Computed values

Task: estimate the r²SCAN+rVV10 result for the coincidence interface of Ir(111) with O-terminated α-quartz SiO2(0001) (matched at 13:4 surface cells, rotated by 13.9°, SiO2 strained by -0.4% and -0.4%) (remark: the same calculation in r2SCAN missed its lab check; an idealized interface; the partner has distorted; the bare oxygen-rich face may have a lower form).
Answer: work of adhesion (W<sub>adh</sub>) 3.92 J m-2

Q: What does RPBE give for the rock-salt TiC(001) / fcc Cu(111) junction (listed from the bottom up, matched at 3:5 surface cells, strained by up to 1.3%, each crystal's close-packed rows turned from the last one's by 14°) (remark: the same calculation in r2SCAN missed its lab check; an idealized interface)?
A: The work of adhesion (W<sub>adh</sub>) between the lower TiC slab and the upper copper slab is 1.49 J m-2.

Task: estimate the RPBE result for the coincidence interface of Cu(111) with Al-terminated wurtzite AlN(0001) (matched at 13:9 surface cells, rotated by 13.9°, AlN strained by -2.2% and -2.2%) (remark: the same calculation in r2SCAN missed its lab check; an idealized interface; depends a little on the partner's thickness).
Answer: work of adhesion (W<sub>adh</sub>) 2.52 J m-2

Task: estimate the r²SCAN result for the coincidence interface of tetragonal WSi2(110) with Si-terminated 3C-SiC(111) (matched at 4:9 surface cells, rotated by 0.2°, SiC strained by -1.7% and -2.5%) (remark: this method missed its lab check; an idealized interface).
Answer: work of adhesion (W<sub>adh</sub>) 3.45 J m-2

Q: What does GGA-PBEsol give for the Ti-terminated rock-salt TiN(111) / bcc Mo(110) junction (listed from the bottom up, matched at 9:10 surface cells, strained by up to 0.7%, close-packed rows parallel) (remark: the same calculation in r2SCAN missed its lab check; an idealized interface)?
A: The work of adhesion (W<sub>adh</sub>) between the lower TiN slab and the upper molybdenum slab is 5.27 J m-2.

Task: estimate the r²SCAN result for the hcp Ru(0001) / D022 Al3Hf(112) junction (listed from the bottom up, matched at 14:3 surface cells, strained by up to 2.9%, each crystal's close-packed rows turned from the last one's by 25°) (remark: this method missed its lab check; an idealized interface).
Answer: W<sub>adh</sub>, Al<sub>3</sub>Hf on Ru 4.07 J m-2

Task: estimate the r²SCAN result for the N-terminated rock-salt TiN(111) / C54 TiSi2(001) junction (listed from the bottom up, matched at 7:3 surface cells, strained by up to 2.3%, each crystal's close-packed rows turned from the last one's by 18°, with a the shortest axis and c the longest) (remark: this method missed its lab check; an idealized interface; it has moments that may be an artifact; a lower structure may exist).
Answer: adhesion energy of TiSi<sub>2</sub> on TiN 2.70 J m-2

Q: What does GGA-PBEsol give for the fcc Cu(111) / 4 atomic planes of fcc Rh(111) / fcc Cu(111) junction (listed from the bottom up, strained by up to 3.9%, close-packed rows parallel, the two leads aligned) (remark: the same calculation in r2SCAN missed its lab check; an idealized interface)?
A: The adhesion energy per unit area between the Rh and the upper Cu is 3.87 J m-2.

Task: estimate the r²SCAN result for the junction of (0001)-oriented hcp ruthenium with (001)-oriented bcc molybdenum (listed from the bottom up, matched at 5:3 surface cells, strained by up to 2.6%, each crystal's close-packed rows turned from the last one's by 14°) (remark: this method missed its lab check; an idealized interface; it has moments that may be an artifact; a lower structure may exist).
Answer: interfacial work of adhesion, Mo overlayer on Ru 4.73 J m-2

Task: estimate the r²SCAN result for the coincidence interface of Mo(110) with Ti(0001) (matched at 15:14 surface cells, rotated by 0.4°, Ti strained by 1.4% and -0.6%) (remark: this method missed its lab check; an idealized interface; the partner has distorted).
Answer: work of adhesion (W<sub>adh</sub>) 4.78 J m-2

Task: estimate the RPBE result for the FCC Ir (111) / C11b MoSi<sub>2</sub> (110) heterostructure (listed from the bottom up, matched at 3:1 surface cells, strained by up to 2.2%, close-packed rows parallel) (remark: the same calculation in r2SCAN missed its lab check; an idealized interface).
Answer: W<sub>adh</sub>, MoSi<sub>2</sub> on Ir 3.93 J m-2

Task: estimate the r²SCAN result for the coincidence interface of RhAl(110) with O-terminated α-quartz SiO2(0001) (matched at 10:6 surface cells, rotated by 0°, SiO2 strained by 0.9% and -1.1%) (remark: this method missed its lab check; an idealized interface; a lower structure may exist; the partner has distorted; the bare oxygen-rich face may have a lower form).
Answer: work of adhesion (W<sub>adh</sub>) 4.90 J m-2

Q: What does r²SCAN+rVV10 give for the coincidence interface of tetragonal MoSi2(110) with two sheets of graphene (matched at 4:13 surface cells, rotated by 13.9°, graphene strained by 2.1% and 1.8%) (remark: the same calculation in r2SCAN missed its lab check; an idealized interface)?
A: The work of adhesion (W<sub>adh</sub>) is 0.48 J m-2.

Task: estimate the r²SCAN result for the fcc Ir(111) / C2/m CuAl(010) junction (listed from the bottom up, matched at 21:2 surface cells, strained by up to 1.6%, each crystal's close-packed rows turned from the last one's by 3°) (remark: this method missed its lab check; an idealized interface).
Answer: W<sub>adh</sub>, CuAl on Ir 4.23 J m-2

Task: estimate the RPBE result for the V(110)–Cu(111) contact (bcc V, fcc Cu) (listed from the bottom up, matched at 5:6 surface cells, strained by up to 1.9%, each crystal's close-packed rows turned from the last one's by 19°) (remark: the same calculation in r2SCAN missed its lab check; an idealized interface).
Answer: interfacial work of adhesion, Cu overlayer on V 2.75 J m-2

Task: estimate the RPBE result for 4 atomic planes of cubic (rock-salt) TiC(001) sandwiched between two fcc Rh(111) electrodes (listed from the bottom up, matched at 15:10:15 surface cells, strained by up to 1.4%, each crystal's close-packed rows turned from the last one's by 4° then 4°, the two leads twinned) (remark: the same calculation in r2SCAN missed its lab check; an idealized interface).
Answer: adhesion energy between the TiC and the upper Rh 2.32 J m-2